DFT results

Ru$_2$VMg in P4/mmm, No. 123 | PBEsol | formation energy -0.19 eV per atom
Cd4STe3 in P3m1 | r2SCAN+D3(BJ) | formation energy -0.57 eV per atom
Mo$_2$TiSiC$_2$ in P6$_3$/mmc, No. 194 | PBEsol | formation energy -0.51 eV per atom
TaZr$_2$Se$_4$Te$_2$ in C2/m, No. 12 | PBEsol | formation energy -0.99 eV per atom
ordered GeS$_{0.4}$Te$_{0.6}$ in Cm, No. 8 | LDA | formation energy -0.16 eV per atom
Cu2HgIn2Se5 in Cm | PBEsol | formation energy -0.36 eV per atom
NaK$_3$N$_4$F$_2$ in Cm, No. 8 | r2SCAN+SOC (remark: doubtful: it includes the strain energy of another functional's geometry) | formation energy -1.22 eV per atom
GaNaSi in P6$_3$/mmc, No. 194 | mBEEF | formation energy -0.07 eV per atom